DFT results

We ran r2SCAN on TiHf6N8 (space group P6_3mc) and found that its calculated density is 11.29 g/cm3, its formation energy with respect to competing phases is 154 meV atom⁻¹, its cohesive energy is 7.16 eV atom⁻¹ and its electronic DOS g(E_F) is 0.18 per eV per atom.
When Zr8CsTe9 (space group P-6m2) is calculated with r2SCAN, the calculated density is 7.10 g/cm3, the cohesive energy is 4.74 eV atom⁻¹ and the electronic DOS g(E_F) is 0.28 per eV per atom.
We ran r2SCAN on LiGdAg2Ir2S6O24 (space group Cc) and found that its calculated density is 5.00 g/cm3, its formation energy with respect to competing phases is 17 meV atom⁻¹ and its cohesive energy is 4.54 eV atom⁻¹.
When MnCo (space group P4mm) is calculated with r2SCAN, the calculated density is 7.73 g/cm3, the formation energy with respect to competing phases is 55 meV atom⁻¹, the cohesive energy is 4.11 eV atom⁻¹ and the electronic DOS g(E_F) is 0.49 per eV per atom.
When AlCu4Sr (space group Cmmm) is calculated with r2SCAN, the calculated density is 6.22 g/cm3, the cohesive energy is 3.63 eV atom⁻¹ and the electronic DOS g(E_F) is 0.448 per eV per atom.
We ran r2SCAN on GaCo4Ge5 (space group P-3m1) and found that its calculated density is 8.24 g/cm3, its cohesive energy is 4.13 eV atom⁻¹ and its electronic DOS g(E_F) is 0.214 per eV per atom.
When AlLa3O (space group Pm-3m) is calculated with r2SCAN+rVV10, the calculated density is 6.04 g/cm3, the formation energy with respect to competing phases is -34 meV atom⁻¹, the cohesive energy is 5.34 eV atom⁻¹ and the electronic DOS g(E_F) is 0.48 per eV per atom.
We ran r2SCAN+rVV10 on SnNbO4 (space group Cmmm) and found that its calculated density is 6.35 g/cm3, its formation energy with respect to competing phases is 111 meV atom⁻¹ and its cohesive energy is 5.96 eV atom⁻¹.
When Ba5K2S2 (space group P-3m1) is calculated with r2SCAN+rVV10, the calculated density is 2.89 g/cm3, the formation energy with respect to competing phases is 43 meV atom⁻¹, the cohesive energy is 3.17 eV atom⁻¹ and the electronic DOS g(E_F) is 0.52 per eV per atom.
When trigonal MoTl2O4 is calculated with r2SCAN, the calculated density is 6.83 g/cm3, the formation energy with respect to competing phases is 9 meV atom⁻¹ and the cohesive energy is 4.69 eV atom⁻¹.
When Bi2Sr2O5 (space group Pnma) is calculated with r2SCAN+rVV10, the calculated density is 6.70 g/cm3, the formation energy with respect to competing phases is -19 meV atom⁻¹ and the cohesive energy is 4.76 eV atom⁻¹. In experiments on Bi2Sr2O5 (phase not stated), the density is 6.628 g/cm³ (from XRD lattice parameters).
When Mg3Te2Se (space group Cc) is calculated with r2SCAN+rVV10, the calculated density is 3.67 g/cm3, the formation energy with respect to competing phases is 17 meV atom⁻¹ and the cohesive energy is 3.34 eV atom⁻¹.